DFT results

r2SCAN+rVV10 run on perovskite SrTiO3:Ba (3 Ba_Sr per 4 f.u.), stress-free, lowest-energy arrangement identified (remark: not checked against measurements; a lower form of the perovskite cell exists) finished: E − 0.25 E(perovskite SrTiO3) − 0.75 E(perovskite BaTiO3) = 22.8 meV per formula unit